Relaxed structures from a DFT study of Ge on Zr's site next to Hf on Zr's site in ZrO2 (P21/c)

They can include metastable forms, forms that only their symmetry keeps from distorting, and reference structures, such as a clean host or a free molecule. Many lattices were held, and may come from another functional. Learned potentials proposed many of the starting structures, and made any amorphous part.

A supercell with the defect (1 Ge, 1 Hf, 96 O and 46 Zr atoms), relaxed in r2SCAN:
144
Lattice="-4.2917 -10.4497 -5.2508 4.2917 -10.4497 5.2508 -11.1685 5.2249 5.2802" pbc="T T T"
Zr -3.393 -10.306 -3.752
O -4.951 -9.105 -2.788
O -4.485 -6.549 -2.49
O -4.508 -11.771 -2.429
O -2.592 -4.293 -1.851
O -2.609 -14.782 -1.822
O -2.623 -9.567 -1.83
O -7.765 -9.528 -1.83
Zr -6.07 -10.665 -1.495
Zr -6.042 -5.422 -1.494
Zr -3.814 -13.287 -1.084
Zr -3.807 -8.067 -1.119
Zr -8.963 -8.049 -1.086
O -2.107 -17.402 -0.788
O -2.088 -12.18 -0.789
O -7.272 -12.148 -0.76
O -12.415 -6.935 -0.761
O -7.251 -6.922 -0.775
O -2.104 -6.933 -0.799
O -0.268 -19.947 -0.292
O -5.39 -14.406 -0.1
O -0.227 -14.433 -0.114
O -10.525 -9.177 -0.104
O -5.381 -9.166 -0.119
O -0.248 -9.185 -0.117
O -10.557 -3.961 -0.096
O -0.239 -3.996 -0.111
O -5.35 -3.917 -0.13
O -10.064 -6.499 0.136
O -4.913 -6.474 0.14
O -4.924 -11.722 0.161
O -3.009 -3.475 0.74
O -3.041 -13.965 0.813
O -8.189 -8.74 0.811
O -3.046 -8.732 0.796
O -13.44 -3.516 0.803
O -8.196 -3.517 0.804
Zr -1.372 -18.069 1.121
Zr -6.497 -12.843 1.129
Zr -1.329 -12.84 1.113
Zr -11.637 -7.634 1.124
Zr -6.482 -7.606 1.124
Zr -1.338 -7.611 1.106
Zr -11.685 -2.404 1.109
Zr -6.485 -2.387 1.107
Zr -1.292 -2.356 1.124
Zr -4.253 -15.454 1.537
Zr 0.894 -15.468 1.522
Zr -9.401 -10.235 1.539
Zr -4.25 -10.223 1.537
Hf 0.873 -10.214 1.5
Zr -9.408 -5.006 1.541
Zr -4.227 -4.968 1.512
Zr 0.909 -5.007 1.522
Zr -4.248 0.215 1.534
O -2.531 -16.584 1.848
O -2.525 -11.343 1.839
O -2.53 -6.106 1.828
O -7.693 -0.895 1.835
O -7.693 -11.352 1.857
O -12.803 -6.12 1.866
O -7.692 -6.127 1.856
O -2.543 -0.903 1.861
O -5.822 -14.337 2.525
O -0.647 -14.309 2.519
O -10.97 -9.12 2.535
O -5.819 -9.106 2.526
O -0.63 -9.107 2.507
O -10.987 -3.881 2.525
O -5.814 -3.879 2.504
O -0.647 -3.871 2.522
O -5.819 1.348 2.516
O -0.166 -11.757 2.739
O -5.353 -1.335 2.75
O -5.355 -17.009 2.754
O -10.501 -11.806 2.763
O -5.352 -11.789 2.774
O -10.483 -6.572 2.775
O -5.348 -6.552 2.782
O -0.203 -6.568 2.754
O -10.519 -1.331 2.762
O -8.625 -14.759 3.415
O -3.475 -14.772 3.432
O 1.72 -9.558 3.39
O -8.632 -9.548 3.449
O -3.468 -9.532 3.426
O -8.634 -4.321 3.429
O -3.456 -4.287 3.399
O -8.638 0.912 3.431
Zr -6.928 -15.907 3.748
Zr -1.766 -10.666 3.74
Zr -1.765 -5.44 3.736
Zr -6.938 -0.202 3.739
Zr -12.069 -10.686 3.752
Zr -6.936 -10.685 3.765
Zr -12.073 -5.447 3.755
Zr -6.929 -5.445 3.752
Zr -12.067 -0.22 3.761
Zr -9.885 -13.347 4.149
Zr 0.55 -13.224 4.133
Zr 0.486 -8.065 4.148
Zr -4.687 -13.283 4.168
Zr -9.831 -8.059 4.174
Zr -4.692 -8.06 4.173
Zr -9.842 -2.829 4.163
Zr -4.685 -2.825 4.156
Zr -9.872 2.428 4.213
O 2.346 -12.014 4.428
O -8.15 -12.19 4.466
O -2.969 -12.156 4.464
O -8.127 -6.927 4.504
O -2.982 -6.914 4.476
O -8.132 -1.71 4.463
O -1.101 -9.173 5.131
O -6.249 -3.958 5.133
O -6.265 -9.183 5.164
O -10.955 -11.792 5.403
O -5.804 -11.734 5.397
O -0.61 -11.711 5.364
O -10.918 -6.489 5.409
O -0.619 -6.5 5.378
O -10.93 -1.29 5.401
O -5.788 -1.27 5.383
O -5.796 -6.516 5.461
O -10.749 3.722 5.639
O -3.902 -8.749 6.046
O 1.236 -8.743 6.038
O -9.082 -3.52 6.048
O -9.079 -8.717 6.088
O -3.916 -3.529 6.051
O -9.002 1.637 6.056
Zr -7.387 -7.601 6.421
Zr -2.203 -7.616 6.364
Zr -7.37 -2.394 6.361
Zr -5.117 -10.221 6.8
Zr -5.136 -4.996 6.807
O -8.562 -11.344 7.097
O -3.443 -6.161 7.125
O -8.562 -6.058 7.134
O -8.565 -0.928 7.125
O -6.672 -9.058 7.79
O -6.745 -3.888 7.75
O -6.381 -6.439 8.192
Ge -7.919 -5.378 8.835
